Calculations on an O atom (bonded to 1 In, 1 Ga and 2 Zn at 1.88 to 2.16 Å) in InGaZnO₄ in a low-density amorphous state at 5.24 g/cm³ (pristine, quenched model 7) with LAK on r²SCAN geometries (remark: such values missed their lab check; a learned potential made the glass) yield a C_Q(¹⁷O) of 2.17 MHz.